Simulation summary

We ran HSE06 on BiCaF₅ (space group #15) and found that its calculated smallest valence-to-conduction band separation at the same k-point is 5.24 eV, its calculated E_g (with SOC) is 4.66 eV and its calculated smallest direct gap including spin–orbit coupling (SOC) is 4.66 eV.
When BiCl₂KO₄S (space group #19) is calculated with r2SCAN, the ∂E_g/∂p is -82.0 meV/GPa, the calculated derivative of the band gap with respect to ln V is 1.79 eV, the calculated slope of the minimum direct gap vs. ln(V/V_0) is 1.46 eV and the bulk modulus B is 21.8 GPa.
We ran r2SCAN+U on Ac₂Ba₂Fe₄O₁₁ (space group #65) and found that its average net Bader charge per Ba atom is 1.57 e, its average net Bader charge per Fe atom is 1.82 e, its average net Bader charge per Ac atom is 2.27 e and its average net Bader charge per O atom is -1.36 e.
We ran r2SCAN on Bi₂Pd₈Sb (space group #12) and found that its CIE L* is 81, its redness (a*) is -1, its yellowness (b*) is 7 and its metric chroma C*_ab is 7.